LAK gives ScAlWO6 [P312] (remark: doubtful: it includes the strain energy of another functional's geometry) a ΔHf of -3.07 eV per atom.
PET-OMat-S (machine-learned potential) gives CuRu3Ti4 [Pmmm] a ΔHf of -0.56 eV per atom.
r2SCAN+rVV10 gives CuNiSc [Imma] a ΔHf of -0.36 eV per atom.
HSE predicts that TiPt4Al [Cmmm] has a ΔHf of -0.97 eV per atom.
PET-OMat-S (machine-learned potential) predicts that GdSH [P63/mmc] has a ΔHf of -1.56 eV per atom.
HSE predicts that Ti2TaLi [P4/mmm] (remark: doubtful: it includes the strain energy of another functional's geometry) has a ΔHf of 0.28 eV per atom.
HSE gives Ca2AuSn [P4/mmm] (remark: doubtful: it includes the strain energy of another functional's geometry) a ΔHf of -0.69 eV per atom.
GGA-PBEsol gives NbSiV2 [Ama2] a ΔHf of -0.43 eV per atom.
GGA-PBEsol gives CsCuCdS2 [Cmme] a ΔHf of -0.73 eV per atom.
DFT-LDA predicts that Cs2FeGeTe4 [I-42m] has a ΔHf of -0.43 eV per atom.
DFT-LDA gives PbS4Sb2 [R-3m] a ΔHf of -0.41 eV per atom.
MACE-MPA-0 (machine-learned potential) gives Ba3CdPd3Si2Zn3 [Cm] a ΔHf of -0.45 eV per atom.